First-principles data

formula; symmetry; method; result; experiment
PtSiS; R3; GW (G₀W₀@r2SCAN); calculated electronic band gap 2.05 eV; -
NbO2(ClO2); P2_1, monoclinic; PBEsol, of the electrons alone, at long wavelengths; "n 2.236; optical anisotropy Δn 0.422"; -
HfGeS; P4/nmm, tetragonal; r2SCAN+rVV10; calculated electronic band gap 0.00 eV; -
Pd2B; I4_1/amd, tetragonal; DFT (PBEsol); "calculated density 9.87 g/cm3; D(E_F) 0.39 per eV per atom"; Pd2B (orthorhombic, Pnnm): density 9.93 g/cm³ (theoretical density from lattice)
AlAsO4; I-4; HSE06 hybrid DFT; "calculated lowest direct bandgap 6.59 eV; calculated density 2.73 g/cm3; signed distance to the hull of all other phases (positive above) -123 meV per atom"; AlAsO4 (trigonal, P3121): density 3.25 g/cm³ (298 K)
Sc2TcPd; P4/mmm, tetragonal; r2SCAN meta-GGA; "calculated density 7.07 g/cm3; signed distance to the hull of all other phases (positive above) 22 meV per atom; cohesive energy E_c 5.19 eV/atom; D(E_F) 0.84 per eV per atom"; -
ZrBr2Cl2; Cmmm, orthorhombic; r2SCAN+rVV10; V/N 28.8 A^3/atom; -
BeTh(BO3)2; C2/c; HSE06 hybrid DFT; calculated lowest direct bandgap 7.21 eV; -